Simulation summary

We ran r²SCAN+SOC on Sc10Ga3Sb3 [No. 189] and found that its density of states within about 0.4 eV of the Fermi level is 0.684 states/eV per atom.